| Formula | Symmetry | System | Method | Remark | Specific surface energy [J m-2] | observed |
|---|---|---|---|---|---|---|
| (110) titanium monosilicide surface | No. 225 | 5.3 Å thin film | PET-OMAD-S (machine-learned potential) | - | 2.1 | - |
| (11-20) cadmium tin arsenide surface | No. 166 | 8.0 Å thin film | DFT (PBEsol) | - | 0.6 | - |
| In | I4/mmm | (001) surface, 6.5 Å film | DFT (PBE) | doubtful: it includes the strain energy of another functional's geometry | 0.3 | In (I4/mmm): mean surface energy = 0.63 J/m² (generally measured just below the melting point) |
| (110) PtNiCu2 surface | No. 25 | 6.3 Å thin film | EAM (force field) | - | 2.1 | - |
| (100) CoCuSi2 surface | No. 31 | 6.8 Å thin film | DFT-LDA | doubtful: it includes the strain energy of another functional's geometry | 2.1 | - |
| (100) B19 WIr surface | - | 4.4 Å thin film | DFT (PBEsol) | - | 2.9 | - |
| (001) magnesium surface | No. 225 | 20.3 Å thin film | MEAM (force field) | - | 0.8 | Mg (P63/mmc): mean surface energy = 0.79 J/m² |
| Te | Pm-3m | (111) surface, 10.9 Å film | DFT (PBEsol) | - | 0.4 | - |
| CsSbO2 | C2/c | (001) surface, 7.1 Å film | LAK | doubtful: it includes the strain energy of another functional's geometry | 0.3 | - |
| zinc-blende AlP | F-43m | (110) surface, 9.7 Å film | DFT (PBEsol) | - | 1.0 | - |
| (010) iron diarsenide surface | No. 58 | 18.0 Å thin film | WC | doubtful: it includes the strain energy of another functional's geometry | 1.6 | - |
| (11-20) CdAl2HfO6 surface | No. 164 | 5.1 Å thin film | DFT (PBE) | - | 0.8 | - |
| (11-20) HfZrN2 surface | No. 187 | 6.3 Å thin film | DFT (PBE) | - | 2.4 | - |
| (11-20) Cu2InAlO4 surface | No. 164 | 4.6 Å thin film | DFT (PBEsol) | - | 1.0 | - |
| (11-20) GaAl2Sb3 surface | No. 156 | 8.8 Å thin film | PET-MAD-S 1.6 (machine-learned potential) | - | 0.6 | - |
| (010) IrNiSi2 surface | No. 26 | 17.9 Å thin film | r2SCAN meta-GGA | doubtful: it includes the strain energy of another functional's geometry | 2.8 | - |
| (010) Mg2HgZnO4 surface | No. 38 | 15.9 Å thin film | r2SCAN+rVV10 | - | 0.9 | - |
| (110) Heusler MnNi2Sb surface | - | 6.2 Å thin film | DFT-LDA | - | 1.4 | - |
| Ba2Ca5 | C2/m | (100) surface, 19.7 Å film | PET-OMat-S (machine-learned potential) | - | 0.3 | - |
| hcp Rh | P63/mmc | (0001) surface, 19.5 Å film | MEAM (force field) | - | 2.5 | - |
| (010) IrIn2 surface | No. 70 | 5.0 Å thin film | DFT (PBEsol) | doubtful: it includes the strain energy of another functional's geometry | 1.2 | - |
| (010) TiPdSi2 surface | No. 11 | 3.5 Å thin film | DFT (PBE) | - | 1.3 | - |
| (100) marcasite-type copper diselenide surface | - | 5.1 Å thin film | revPBE | doubtful: it includes the strain energy of another functional's geometry | 0.3 | - |
| CaGe2 | P-3m1 | (11-20) surface, 18.3 Å film | rev-vdW-DF2 | doubtful: it includes the strain energy of another functional's geometry | 0.8 | - |